According to r2SCAN ΔSCF, a vacancy–Te defect pair (V$_{P}$–Te$_{P}$) in zinc blende GaP (F-43m, No. 216) (charge 0, atom: P with 4 Ga at 2.34 to 2.36 Å, 3.9 Å from the defect) (remark: such values missed their lab check, which had only other elements; one k-point can split like atoms by about 0.3 eV) has a P 2p core-level shift (CLS) referenced to the ideal bulk crystal of -0.19 eV, an initial-state contribution to the P 2p core-level shift relative to the perfect crystal of -0.14 eV and a screening contribution to the P 2p binding-energy shift with respect to the pristine crystal of -0.05 eV.